Within r2SCAN+rVV10, Sb2Sr2MgFe2O8 (space group I4/mmm) (remark: doubtful: it includes the strain energy of another functional's geometry) is found to have an energy of formation of -1.90 eV/atom. AlB3N2P2 (space group Cm) was studied in TPSS (remark: doubtful: it includes the strain energy of another functional's geometry), where its energy of formation equals -0.44 eV/atom. Within PET-OMAD-S (machine-learned potential), GeBiInTe4 (space group I-4m2) is found to have an energy of formation of -0.08 eV/atom. Pb2ZrSnO6 (space group R3m) was studied in GGA-PBEsol, where its energy of formation equals -2.09 eV/atom. Within LDA, LuBiAl2O6 (space group P4/mmm) is found to have an energy of formation of -2.93 eV/atom. KLaHf2O6 (space group P4/mmm) was studied in r²SCAN, where its energy of formation equals -3.65 eV/atom. Within PET-OMAD-S (machine-learned potential), Sc4C2TeSe (space group R3m) is found to have an energy of formation of -0.54 eV/atom. FeCoPtNi5 (space group P4/mmm) was studied in GGA-PBE, where its energy of formation equals -0.06 eV/atom. HfTiSi2O8 (space group I-4m2) was studied in GGA-PBE, where its energy of formation equals -2.98 eV/atom. Within r²SCAN, Hf3TiNb2N6 (space group P-3m1) is found to have an energy of formation of -1.73 eV/atom. In the lab, Mg3Bi2 (P-3m1) shows a formation enthalpy of -36.5 kcal/mol. Within WC, alpha-Mg3Bi2 (space group P-3m1) is found to have an energy of formation of -0.26 eV/atom. Within SevenNet-0 (machine-learned potential), Pt3In7 (space group Im-3m) is found to have an energy of formation of -0.44 eV/atom.